Computed values

Calculations on the (0001) surface of SrBi2O6 (space group P-31m) with HSE06, as a correction to r²SCAN+rVV10 (remark: about 1.9 eV more on a face of like energy) yield an ionization energy (HSE06) of 6.56 eV and an E_vac − E_CBM (HSE06, most stable face) of 3.76 eV. With HSE06, as a correction to r²SCAN+rVV10, we obtain for tetragonal CsCuTe(001) (space group P4/nmm) an ionization energy (HSE06) of 1.34 eV and an E_vac − E_CBM (HSE06, most stable face) of 0.23 eV.